Simulation summary

formula  symmetry  case  theory  result
tetragonal CaIrGa3 intermetallic  I4mm  (100)-oriented surface, thickness t = 4.2 Å  r²SCAN+SOC  WF 3.42 eV
La2AsTe  P4/mmm  -  PBEsol  enthalpy of formation -1.57 eV atom⁻¹
tetragonal Pd5Au4Bi intermetallic  P4/mmm  (110)-oriented surface, thickness t = 7.1 Å  HSE06  density of states within about 0.2 eV of the Fermi energy 0.345 states/eV per atom
monoclinic Ti12Fe3Co intermetallic  C2/m  -  r2SCAN  density of states within about 0.4 eV of the Fermi energy 0.989 states/eV per atom; excess enthalpy over a mechanical mixture of Immm Ti3Fe and Immm Ti3Co 2.540 meV atom⁻¹